Formula; Case; Functional; Remark; Result
clean TiN(100); "reaction Ru(tmm)(CO)3 → Ru(tmm)(CO)2* + CO* (Ru(tmm)(CO)3 = tricarbonyl(trimethylenemethane)ruthenium) at a full inhibitor layer of 1,2-ethanedithiol (bound by ethanedithiol → C2H5S2* + ½ H2; 3.4 per nm²), A = 1.78 nm² per cell"; r²SCAN+rVV10; "not checked against measurements; an unconfirmed saddle; its electronic state is in doubt; the reference layer relaxed to a lower form"; energy barrier with respect to the adsorbed state 1.77 eV
pristine C54-TiSi2(001); "reaction C3H9Si* → CH3* + C2H6Si* at a full inhibitor layer of (dimethylamino)trimethylsilane (bound by SiMe3(NMe2) → SiC3H9* + C2H6N*; 1.3 per nm²), A = 1.57 nm² per cell"; r²SCAN+rVV10; "this method missed its lab check on layers' densities and losses; the slab has a lower form"; kinetic barrier 1.08 eV